{"formula": "N2NbTa", "sg": "No. 187", "case": "compare: mixture", "xc": "BEEF-vdW", "energy of formation ΔEf at the BEEF-vdW level [eV atom⁻¹]": -1.064, "standard deviation σ_BEEF of the formation energy E_f [eV atom⁻¹]": 0.202, "spread in the energy relative to the mixture of competing phases [meV atom⁻¹]": 19, "share of ensemble functionals that energetically favor it over the mixture of competing phases [%]": 22}
{"formula": "C4Hf3N4TaZr4(0001) slab", "sg": "No. 194", "xc": "r2SCAN", "electron work function [eV]": 4.2}
{"formula": "LaNaO4", "sg": "No. 141", "xc": "r2SCAN", "net spin moment [μB/atom]": 0.0}
{"formula": "BeNNa", "sg": "No. 64", "xc": "r²SCANh", "ΔHf [eV atom⁻¹]": -0.7}
{"formula": "Bi3N8Sc9", "sg": "No. 164", "xc": "r2SCAN", "net spin moment [μB/atom]": 0.0}
{"formula": "AlSiTa(010) slab", "sg": "No. 43", "xc": "r2SCAN", "electron work function [eV]": 3.9}
{"formula": "Cd7ZnTe8", "sg": "F-43m", "xc": "r²SCAN+rVV10", "net spin moment [μB/atom]": 0.0}
{"formula": "Zr2Ge2SbTe", "sg": "P4/nmm", "xc": "r²SCAN+rVV10", "B0 [GPa]": 64}
{"formula": "Na2O7W2", "sg": "No. 64", "xc": "r2SCAN", "net spin moment [μB/atom]": 0.0}
{"formula": "CrMnSi2", "sg": "No. 4", "xc": "BEEF-vdW", "atomic volume [Å³/atom]": 12}
{"formula": "RbAg3Au2", "sg": "P6/mmm", "xc": "r2SCAN", "ΔHf [eV atom⁻¹]": -0.1}
{"formula": "TiTeO5", "sg": "P21/c", "xc": "DD-r²SCANH with spin-orbit coupling", "calculated energy gap [eV]": 4.3}
{"formula": "Cr5ScTe9", "sg": "No. 147", "xc": "r²SCAN+rVV10", "shear modulus G [GPa]": 30, "E-modulus [GPa]": 75}
{"formula": "Be3BN3", "sg": "P63mc", "xc": "DD-RSH-CAM", "calculated energy gap [eV]": 6.2}
{"formula": "GaTi3(001) slab", "sg": "No. 139", "xc": "r2SCAN", "surface energy σ [J/m2]": 1.9}
{"formula": "Ba4La16Ni20Sb3Sn37", "sg": "No. 8", "xc": "r2SCAN", "net spin moment [μB/atom]": 0.0}